First-principles data

Within optB88-vdW//rev-vdW-DF2, the reaction Ru(CH2CHCH2)2(cod)* → Ru(CH2CHCH2)2* + cod* on Ru(0001) precovered with 10.1 H per nm² (1.59 nm² cell, cod: 1,5-cyclooctadiene) (remark: the same calculation in rev-vdW-DF2 missed its lab check on clean surfaces' barriers; the search may have missed a lower arrangement of the layer; DFT didn't follow the whole path) is found to have an E_TS − E_IS, with the adsorbed reactant as initial state of 1.82 eV and an apparent activation energy relative to the gas-phase reactant of 0.49 eV.

Mo(PF3)6* dissociation into Mo(PF3)5* and PF3* on Mo(110) with 6.8 preadsorbed NH per nm² (cell cross-section 1.75 nm^2) was studied in rev-vdW-DF2 (remark: this method missed its lab check on clean surfaces' barriers; only an estimate, as no saddle converged; the clean surface's value is doubtful), where its transition-state destabilisation relative to the clean surface, both energies referenced to the gas (positive = less stable) equals -0.04 eV.

Within r²SCAN, iridium diffusion via vacancies in niobium diboride (P6/mmm) (substituting for Nb, as a complex with a vacant Nb site) (remark: not checked against measurements; the ideal crystal is unstable in this method; an upper bound; activation energies built on it missed their lab check) is found to have a barrier to migration parallel to the (001) plane of 4.50 eV, an E_m (3D), upper bound of 7.60 eV and a highest saddle-point energy for solute jumps, relative to the most stable solute–vacancy pair of 1.49 eV.

The reaction O-H* + Co(MeCp)2 → O-Co(MeCp)* + MeCpH (first ligand exchange) on hydroxylated α-cristobalite SiO2(101) with 4.9 single silanols per nm² (periodic surface cell, 1.63 nm²) was studied in r²SCAN+rVV10, where its difference in zero-point energy between the transition state and the adsorbed state equals 0.01 eV, its ΔE_ZPE of the TS with respect to the separated reactants equals 0.04 eV and its ΔE_ZPE of adsorption, prior to reaction equals 0.03 eV.

The hydrogen-arsenic pair (H_i–As_Si) in 4H-silicon carbide (at the h site of Si, total magnetic moment 0 μ_B for q = +2 and 1 μ_B for q = +1, metastable configuration for q = +1) was studied in HISS + one-dimensional multiphonon theory with HSE06 coupling (remark: one charge is never the lowest (negative U); the pair isn't bound at some charges; one vibration describes it poorly; such values missed their lab check badly, and real capture can be far faster), where its hole capture cross section by direct multiphonon emission at 300 K for the defect in charge state +1 equals 2.6e-18 cm².

The reaction Zn-O + H2 → Zn-H + H-O of one molecule with one Zn-O bond in amorphous InGaZnO4 (at one 1.99 Å bond picked for a low product, with the attacked Zn bonded to 4 O, and the leaving O to 1 Ga, 1 Zn and 1 In at angles of 100° and 116° to the bond) was studied in transition-state theory on r²SCAN+rVV10 (remark: not checked against measurements; a learned potential made the glass; other bonds change too; the search is unsure in glasses with a metal; reducing the cations instead may be far more favourable; no tunnelling or back reaction), where its log10 of the rate constant in s⁻¹ from the pre-reaction complex at 400 °C equals 10.0 and its log10 of the rate constant in s⁻¹ from the pre-reaction complex at 900 °C equals 11.5.

Within HSE06, the hydrogen-vacancy pair (H_i–Va_Hf) in monoclinic hafnia (P21/c) (total magnetic moment 0 μB for q = +1 and 1 μB for q = 0, metastable configuration at q = 0) (remark: a lower electronic state was found; the carrier changes its orbital on the way; one vibration describes it poorly; such barriers missed their lab check, and real ones can be far lower) is found to have an activation barrier for capture of an electron at charge +1, Marcus model of 0.07 eV.

An O atom (bonded to 1 In, 1 Ga and 1 Zn; 3.57 Å from the defect) at interstitial H (charge +1; as a hydroxyl; nearest metals Ga at 2.5 Å, In at 2.6 Å, In at 2.6 Å, In at 2.8 Å and Zn at 3.2 Å) in amorphous oxide with a metal composition of In:Ga:Zn = 2:3:1 was studied in LAK on r²SCAN geometries (remark: such values missed their lab check; a learned potential made the glass; includes a lasting rearrangement of the glass; the sign means little, as η is near 1), where its ¹⁷O C_Q equals -5.23 MHz.

The vacancy-beryllium pair (VC–BeC) in cubic diamond (carbon) (charge -3, spin 1/2, about Cs symmetry, nucleus: C with 3 C at 1.49 to 1.52 Å, 2.68 Å from the atom with the most spin) was studied in HSE06, where its A(¹³C) principal value (smallest in magnitude) equals -8.70 MHz, its principal ¹³C hyperfine coupling constant of intermediate magnitude equals -9.31 MHz, its largest-magnitude principal value of the ¹³C hyperfine tensor equals -10.3 MHz and its core polarisation term of the ¹³C isotropic HFCC equals 0.14 MHz.

an interfacial O-vacancy–2H complex at the Al2O3/GaAs(001) interface with As termination (1.8 Å into amorphous Al2O3 from interface 1, the upper As-terminated GaAs(001) face against Al2O3) was studied in r²SCAN (remark: one site in one model; a metastable level in HSE06; the passivant doesn't stay bonded at the defect; its depth differs with its charge; the same calculation in HSE06 missed its lab check), where its energy of the +2/+1 transition level relative to the valence-band edge of GaAs equals 0.34 eV.

An ordered monolayer of the amine C10H6F17N (R-NH2 → RNH2*, R = 1H,1H,2H,2H-perfluorodecyl) on unpassivated (10-10) face of wurtzite ZnO was studied in BEEF-vdW on rev-vdW-DF2 geometries (remark: not checked against measurements; a small difference, which magnifies errors), where its grafting energy per additional molecule between grafting densities of 1.99 and 2.39 nm⁻² (negative = favourable) equals -2.0 eV and its grafting energy per additional molecule between grafting densities of 2.39 and 2.98 nm⁻² (negative = favourable) equals -2.4 eV.

Within transition-state theory on HSE06-D3(BJ)//r²SCAN+rVV10, the ligand transfer F* + SiCl3(CH3) → Cl* + SiFCl2(CH3), which hands Cl to a top Sn atom (originally bonded to 6 F) on SnF4(001) surface (1.65 nm^2 surface supercell) (remark: r2SCAN+rVV10 missed its lab check on barriers) is found to have a log10 of the rate of passing over the activation barrier in s⁻¹ per available site, gas reactant at 1 Torr, 150 °C of -7.9, a log10 of the rate of passing over the activation barrier in s⁻¹ per available site, gas reactant at 1 Torr, 250 °C of -6.4, a log10 of the rate of passing over the activation barrier in s⁻¹ per available site, gas reactant at 1 Torr, 350 °C of -5.4, a log10 of the rate constant (s⁻¹) from the adsorbed state at 150 °C of 0.3, a log10 of the rate constant (s⁻¹) from the adsorbed state at 250 °C of 2.4 and a log10 of the rate constant (s⁻¹) from the adsorbed state at 350 °C of 3.9.

Within r²SCAN, a Zn atom (bonded to 5 O; 3.19 Å from the defect) at an O vacancy holding one H (charge +1; as H on metal; the missing O was bonded to 1 In, 2 Ga and 1 Zn; nearest metals Ga at 1.8 Å, In at 2.3 Å, Ga at 2.8 Å, Zn at 2.9 Å and Zn at 3.2 Å) in amorphous oxide with a metal composition of In:Ga:Zn = 1:4:1 (remark: not checked against measurements; a learned potential made the glass; without the cell's charged background, about 0.2 eV higher per unit of positive charge; with the core hole its sign may differ) is found to have a Zn 1s XPS binding energy shift (initial-state approximation) referenced to the mean of all Zn sites in the defect-free film of 0.16 eV and an initial-state Zn 1s core-level shift (CLS) from the same atom's binding energy in the pristine structure of 0.07 eV.

the N-for-O substitution in amorphous Ga-Zn oxide with 2 Ga to every 1 Zn (on an O site originally bonded to Ga (1.94 Å), Zn (1.97 Å), Zn (1.98 Å), Ga (2.13 Å), E_F at the CBM, referenced to ½N2 and ½O2) was studied in HSE06 (remark: a learned potential made the glass; not checked against measurements, and a related check on crystals missed; one site in one model; includes a lasting rearrangement of the glass), where its charged-state formation energy (q = +1) equals 6.11 eV.

Within r²SCAN, Be migration by the vacancy mechanism in Ni2Al3 (P-3m1) (on Al's site, paired with a vacancy of Al, rich limits set by the pure elements or spontaneous vacancies, ignoring other compounds) (remark: this method missed its lab check; an upper bound; diffusion in real samples may be far faster) is found to have an activation energy of diffusion with equilibrium vacancies, Ni-rich of 3.25 eV and an activation energy of diffusion with equilibrium vacancies, Al-rich of 4.32 eV.

Within ωB97M-V//ωB97X-D3(BJ), the homogeneous gas-phase protolytic reaction between Ta(CH3O)4(OH) and H2O producing Ta(CH3O)3(OH)2 and CH3OH (remark: this method missed its lab check on activation energies; the saddle lies below the separated products) is found to have an enthalpy barrier at 298 K with respect to the free reactants on the singlet potential energy surface of -18.0 kJ/mol.

Migration of the fluorine interstitial in AlCTa2 (P63/mmc) (highest-energy transition state of 3D migration, F with 3 Ta and 3 C neighbors, host C off-site) was studied in r²SCAN (remark: rough, from a coarse k-mesh), where its V_rel equals 12.9 Å³.

The reaction Ca-O + HF → Ca-F + H-O of one molecule with one Ca-O bond in non-crystalline CaMgSi2O6 (lowest among the bonds of this kind examined) was studied in PBE0-D3(BJ) on r²SCAN+rVV10 geometries (remark: the same calculation in r2SCAN+rVV10 missed its lab check on reaction energies; a learned potential made the glass; the search is unsure in glasses with a metal), where its reaction energy relative to the gas-phase molecule and the pristine glass (negative = exothermic) equals -1.65 eV.

A chromium substitutional on magnesium (CrMg) in magnesium oxide (μ_tot(q = +1) = 3 μB, μ_tot(q = 0) = 4 μB) was studied in HISS (remark: from an extrapolated curve; such barriers missed their lab check, and real ones can be far lower), where its classical thermal barrier for electron capture from the 1D configuration-coordinate model, starting charge state +1 equals 0.15 eV.

Within PBEsol on rescaled r²SCAN geometries, He bound to the Mo vacancy in trimolybdenum silicide (Pm-3n) (He adjacent to 2 Mo and 4 Si) (remark: not checked against measurements) is found to have an interstitial He–vacancy binding energy without zero-point correction (positive = attractive) of 4.08 eV and an energy released when the vacancy captures an interstitial He atom (positive if exothermic, with r²SCAN zero-point correction) of 4.08 eV.

the oxygen vacancy (V_O) close to the interface of ZnO(11-20) with amorphous Al2O3 (3.8 Å into the ZnO from interface 1, total charge 0, reaction: the O vacancy + H2 → 2 H on its cations) was studied in HSE06 (remark: one path at one site in one model; not checked against measurements), where its E_IS − E(site⁰) − E(H2, gas) equals 1.86 eV, its transition-state energy, E_TS, with the bare neutral site and H2 in the gas phase as the energy zero equals 2.21 eV and its ΔE_FS vs. neutral site + H2(g) equals 0.52 eV.

Within ωB97X-D3(BJ), gaseous La(NMe2)2(OH) (name: bis(dimethylamido)(hydroxo)lanthanum) is found to have a distance from the La centre to the nearest ligand N atom of 2.300 Å, a longest La–N distance from the central atom to a ligand of 2.312 Å, a r(La-O) of 2.203 Å, an angle between two La–N bonds of 119 deg and a ∠N–La–O of 120 deg.

A phosphorus substitutional on oxygen (PO) in monoclinic gallium(III) oxide (at the O site with 4 Ga neighbors (average distance 2.01 Å), spin moment 0 μB in the +5 charge state and 1 μB in the +4 charge state) was studied in DD-r²SCAN (remark: it has rearranged away from the named sites; the same atoms are lower as another defect; one charge is never the lowest (negative U); an unsure charge correction; the carrier changes its orbital on the way; the host also self-traps holes; such barriers missed their lab check, and real ones can be far lower), where its hole capture barrier E_b (classical, CCD, initial charge state q = +4) equals 0.32 eV.

Within HISS, a Ga-site vacancy with H added, near the interface of pseudomorphic Al0.25Ga0.75N on GaN(0001) (4.2 Å into the Al0.25Ga0.75N from interface 1, the Ga face, (0001), of GaN against Al0.25Ga0.75N) (remark: one site in one model; shallow levels aren't counted; the defect moves or rebonds away from this site; a broken-symmetry spin state) is found to have a lowest-energy charge state with the Fermi level at the GaN valence band edge of 4 e and a q (E_F at GaN CBM) of -2 e.